DFT results

| compound | symmetry | measured | functional | result |
|---|---|---|---|---|
| Mg<sub>16</sub>SeS<sub>15</sub> | #217 | - | r2SCANh | calculated density 2.16 g cm⁻³; E<sub>compound</sub> − E<sub>competing</sub> phases 32 meV per atom |
| MgZn3O4 | Cm | - | DFT (r2SCAN) | calculated density 4.98 g cm⁻³; E<sub>compound</sub> − E<sub>competing</sub> phases 26 meV per atom |
| LiSnTe<sub>2</sub> | #166 | - | DFT (r2SCAN) | calculated density 5.70 g cm⁻³; E<sub>compound</sub> − E<sub>competing</sub> phases 23 meV per atom; cohesion energy 2.89 eV/atom; DOS at E<sub>F</sub> 0.30 per eV per atom |
| Ag2ZnSiTe2Se2 | C2 | - | r2SCAN+rVV10 | calculated density 5.68 g cm⁻³; E<sub>compound</sub> − E<sub>competing</sub> phases 73 meV per atom; cohesion energy 3.19 eV/atom |
| Ga2GeTe | I-42d | - | DFT (r2SCAN) | calculated density 5.31 g cm⁻³; E<sub>compound</sub> − E<sub>competing</sub> phases -20 meV per atom; cohesion energy 3.20 eV/atom |
| rhombohedral Sb2Te3 | R-3m | density 6.47 g/cm³ (trigonal) | optB86b-vdW | calculated density 6.38 g cm⁻³; E<sub>compound</sub> − E<sub>competing</sub> phases -31 meV per atom |
| TbPd5Ge | P4/mmm | - | DFT (r2SCAN) | calculated density 10.80 g cm⁻³; E<sub>compound</sub> − E<sub>competing</sub> phases -22 meV per atom; DOS at E<sub>F</sub> 0.14 per eV per atom |
| Ca<sub>3</sub>Ga<sub>3</sub>N<sub>5</sub> | #2 | - | DFT (LDA) | calculated density 4.59 g cm⁻³; E<sub>compound</sub> − E<sub>competing</sub> phases 45 meV per atom |
| TiZn<sub>2</sub>In | #123 | - | r2SCAN+rVV10 | calculated density 7.49 g cm⁻³; E<sub>compound</sub> − E<sub>competing</sub> phases -6 meV per atom; cohesion energy 2.97 eV/atom; DOS at E<sub>F</sub> 0.41 per eV per atom |
| Pb<sub>3</sub>GeSe<sub>4</sub> | #221 | - | r2SCAN+rVV10 | calculated density 7.64 g cm⁻³; E<sub>compound</sub> − E<sub>competing</sub> phases 76 meV per atom; cohesion energy 3.51 eV/atom |
| Zr<sub>3</sub>WN<sub>6</sub> | #36 | - | r2SCAN+rVV10 | calculated density 7.25 g cm⁻³; E<sub>compound</sub> − E<sub>competing</sub> phases -6 meV per atom; cohesion energy 6.99 eV/atom |
| LuVO<sub>3</sub> | #62 | - | hybrid DFT (HSE06) | calculated density 8.32 g cm⁻³; E<sub>compound</sub> − E<sub>competing</sub> phases -10 meV per atom |